First-principles data

Compound	System	Functional	Remark	Initial-state Zn 1s core-level binding energy shift relative to the Zn average in the defect-free film [eV]	Initial-state ΔBE(Zn 1s) vs. the same atom without the defect [eV]
amorphous In-Zn-O with In:Zn = 1:3	Zn atom (neighbours O at 1.93, 1.94 and 2.04 Å; H at 1.59 Å; nearest metal Zn at 2.64 Å; 1.59 Å from the defect) at an O vacancy holding two H (charge 0; as two H on metals; the missing O was bonded to 2 In and 2 Zn; nearest metals Zn at 1.9 Å, Zn at 2.3 Å, In at 2.4 Å, In at 2.6 Å and Zn at 2.7 Å)	r2SCAN meta-GGA	not checked against measurements; a learned potential made the glass; includes a lasting rearrangement of the glass; with the core hole its sign may differ	0.62	0.60
amorphous Ga-Zn-O with Ga:Zn = 1:2	Zn atom (bonded to 4 O; 3.41 Å from the defect) at an O vacancy holding two H (charge 0; as two H on metals; the missing O was bonded to 1 Ga and 3 Zn; nearest metals Zn at 1.6 Å, Ga at 1.9 Å, Zn at 1.9 Å, Zn at 3.0 Å and Zn at 3.2 Å)	r2SCAN meta-GGA	not checked against measurements; a learned potential made the glass; with the core hole its sign may differ	0.09	-0.06